Calculated properties

At the r²SCAN level, Nb2Ge (Pnma) shows a bulk modulus of 188 GPa.

According to r²SCAN, cesium potassium iridium oxide (Cs₂K₂IrO₄) (#12) has a mean electron mass of 13.00 electron masses.

At the r²SCAN level, yttrium platinum silicide (YPtSi) (#62) shows an elastic constant (C11) of 200 GPa, an elastic constant (C12) of 77.9 GPa, an elastic constant (C13) of 92.1 GPa, an elastic constant (C22) of 255 GPa, an elastic constant (C23) of 127 GPa and an elastic constant (C33) of 224 GPa.

At the HSE06 level, barium iron titanium oxide (BaFe₄Ti₂O₁₁) (#15) shows a calculated band gap of 2.96 eV.

At the r²SCAN level, K₂SrP₂O₇ (#14) shows a mean electron mass of 0.52 electron masses.

According to r2SCAN+rVV10, palladium indium selenide (Pd₅InSe₂) (#139) has an elastic constant (C11) of 142 GPa, an elastic constant (C12) of 68.8 GPa, an elastic constant (C13) of 40.4 GPa, an elastic constant (C33) of 50.6 GPa, an elastic constant (C44) of 23.0 GPa and an elastic constant (C66) of 63.0 GPa.

According to r²SCAN, TaPt₅Cu₂ intermetallic (#139) has a plasma frequency of 3.38 eV, a rms Fermi velocity of 4.32 ×10⁵ m/s, a resistivity times mean free path of 19.9 ×10⁻¹⁶ Ω m², a lowest plasma frequency of 3.32 eV, a highest plasma frequency of 3.51 eV and a resistivity times mean free path along best axis of 19.6 ×10⁻¹⁶ Ω m².

According to r2SCAN+rVV10, francium nickel vanadium sulfide (Fr₂NiVS₄) (#70) has a nearest neighbours (V–S) of 2.17 Å, a nearest neighbours (Ni–S) of 2.23 Å and a nearest neighbours (Fr–S) of 3.57 Å.

According to r2SCAN+U+rVV10, cesium chromium vanadium chloride (CsCrVCl₆) (#149) has an electrons per atom (filled shells, Cs 5p) of 6.0, a band centre from the valence band top (filled shells, Cs 5p) of -8.20 eV, an electrons per atom (filled shells, Cr 3d) of 4.4, a band centre from the valence band top (filled shells, Cr 3d) of -3.71 eV, an electrons per atom (filled shells, V 3d) of 3.6 and a band centre from the valence band top (filled shells, V 3d) of -0.90 eV.

According to r²SCAN, MnAl₅ intermetallic (#182) has an electrons per atom (filled shells, Mn 3d) of 5.9, a band centre from the Fermi level (filled shells, Mn 3d) of -2.46 eV, an electrons per atom (filled shells, Al 3p) of 2.2 and a band centre from the Fermi level (filled shells, Al 3p) of -4.48 eV.

According to r²SCAN, Y₂Ga₉Sn intermetallic (#123) has a colour CIELAB (L*) of 92, a colour CIELAB (a*) of -1, a colour CIELAB (b*) of 1 and a colour CIELAB (C*) of 1.

According to r²SCAN, Ni₂Pt₃Au intermetallic (#123) has a plasma frequency of 6.38 eV, a rms Fermi velocity of 5.10 ×10⁵ m/s, a resistivity times mean free path of 7.95 ×10⁻¹⁶ Ω m², a lowest plasma frequency of 5.78 eV, a highest plasma frequency of 6.66 eV and a resistivity times mean free path along best axis of 7.16 ×10⁻¹⁶ Ω m².